tetragonal U$_{2}$Co$_{2}$Al (P4/mbm) by DFT-r2SCAN → density of electronic states at ε$_{F}$ 0.82 per eV per atom
rock-salt GdBi by r2SCAN+rVV10 → density of electronic states at ε$_{F}$ 0.12 per eV per atom
tetragonal Li$_{4}$Pt$_{2}$CdZn (P$\bar{4}$m2) by DFT-r2SCAN → density of electronic states at ε$_{F}$ 0.26 per eV per atom
tetragonal CrFeIr$_{2}$ (P4/mmm) by DFT-r2SCAN → density of electronic states at ε$_{F}$ 0.49 per eV per atom
monoclinic Y$_{7}$Co$_{3}$ (P2$_{1}$) by DFT-r2SCAN → density of electronic states at ε$_{F}$ 0.72 per eV per atom
Zr3Ir2PdZn3 (P-62m) by DFT-r2SCAN → density of electronic states at ε$_{F}$ 0.63 per eV per atom
orthorhombic LaPt$_{4}$Si (Cmcm) by DFT-r2SCAN → density of electronic states at ε$_{F}$ 0.33 per eV per atom
trigonal HfMn$_{8}$Al$_{3}$ (P3m1) by DFT-r2SCAN → density of electronic states at ε$_{F}$ 0.69 per eV per atom